| Formula | Symmetry | Case | Theory | Remark | E_surf [J/m²] |
|---|---|---|---|---|---|
| cubic Al5Se8(001) | F-43m | 5.2 Å thick | PBEsol+D3 | doubtful: it includes the strain energy of another functional's geometry | 0.32 |
| monoclinic BaAgVTe3(010) | P21/m | 8.5 Å thick | MS1 | doubtful: it includes the strain energy of another functional's geometry | 0.40 |
| orthorhombic HfPd6Zn5(010) | Cmmm | 6.0 Å thick | DFT (PBEsol) | - | 1.58 |
| orthorhombic SrPtGa3(100) | Cmcm | 9.4 Å thick | HSEsol | doubtful: it includes the strain energy of another functional's geometry | 1.28 |
| tetragonal Ca2LaCu(110) | P4mm | 10.2 Å thick | HISS+SOC | doubtful: it includes the strain energy of another functional's geometry | 0.55 |
| cubic WCr3(110) | Fm-3m | 10.3 Å thick | hybrid DFT (HSE06) | doubtful: it includes the strain energy of another functional's geometry | 3.74 |
| Heusler HfNi2Ga(110) | - | 4.2 Å thick | DFT (r2SCAN) | - | 1.80 |
| monoclinic Mg2AgInSe4(010) | Cm | 6.4 Å thick | r2SCAN+rVV10 | - | 0.55 |
| cuprite Cu2O(311) | - | 3.8 Å thick | HISS | doubtful: it includes the strain energy of another functional's geometry | 1.07 |
| Zr2Si | P-62m | (10-10) surface, 6.3 Å film | DFT (r2SCAN) | - | 2.13 |
| TiCuB | Cmcm | (001) surface, 6.0 Å film | PET-OMAD-S (machine-learned potential) | - | 2.92 |
| orthorhombic Sr3In2P4(001) | Pnnm | 6.4 Å thick | SevenNet-l3i5 (machine-learned potential) | - | 0.76 |
| monoclinic CoTiRhSe4(010) | Cm | 3.5 Å thick | DFT (r2SCAN) | - | 0.46 |
| tetragonal ZrTa2Al4(101) | I4/mmm | 8.4 Å thick | hybrid DFT (HSE06) | doubtful: it includes the strain energy of another functional's geometry | 2.11 |
| cubic MgPtAgGa(110) | F-43m | 11.1 Å thick | r2SCAN+SOC | doubtful: it includes the strain energy of another functional's geometry | 0.93 |
| orthorhombic Ti2Ta2Zn(100) | Fmmm | 6.9 Å thick | DFT-LDA | doubtful: it includes the strain energy of another functional's geometry | 2.60 |
| tetragonal MgLaGa2Al(100) | I-4m2 | 8.6 Å thick | DFT (PBEsol) | - | 1.19 |
| Li3NbO4 | Pmn21 | (110) surface, 8.5 Å film | SevenNet-0 (machine-learned potential) | - | 0.48 |
| orthorhombic CaAs2(001) | Pnma | 20.7 Å thick | HISS | doubtful: it includes the strain energy of another functional's geometry | 0.73 |
| trigonal Mg6Ir2Ag(11-20) | P-3m1 | 9.1 Å thick | DFT (PBEsol) | - | 1.12 |
| trigonal ordered In0.5Ga0.5As0.5Sb0.5(11-20) | P3m1 | 4.3 Å thick | DFT (PBEsol) | - | 0.43 |
| Mn3B2 | P4/mbm | (101) surface, 5.1 Å film | PET-OMat-S (machine-learned potential) | - | 3.10 |
| monoclinic ordered Ba0.75Sr0.25(100) | C2/m | 15.3 Å thick | DFT (PBEsol) | - | 0.36 |
| tetragonal Co2NiCu2(110) | I4mm | 6.9 Å thick | EAM (force field) | - | 1.81 |
| tetragonal MgHf2Ir3(101) | P4/mmm | 15.0 Å thick | DFT-LDA | doubtful: it includes the strain energy of another functional's geometry | 2.60 |
| hexagonal BaCa3Pd(10-10) | P63/mmc | 21.1 Å thick | hybrid DFT (HSE06) | doubtful: it includes the strain energy of another functional's geometry | 0.37 |
| hexagonal La3FeAl3Si2(10-10) | P-62m | 18.3 Å thick | vdW-DF3-opt1 | doubtful: it includes the strain energy of another functional's geometry | 1.22 |
| rhombohedral Ba2Rh2Zn(11-20) | R-3m | 4.4 Å thick | GAM | doubtful: it includes the strain energy of another functional's geometry | 0.49 |
| hexagonal ordered Hf2In0.5Ga0.5N(11-20) | P-6m2 | 8.0 Å thick | DFT (r2SCAN) | - | 1.95 |
| tetragonal Ru4AuAl5(110) | P4/mmm | 8.6 Å thick | DFT-LDA | doubtful: it includes the strain energy of another functional's geometry | 2.42 |
| double perovskite Ca2FeReO6(010) | - | 5.5 Å thick | DFT (PBEsol) | - | 1.00 |
| orthorhombic InGaBSb3(100) | Imm2 | 6.2 Å thick | DFT (r2SCAN) | - | 0.54 |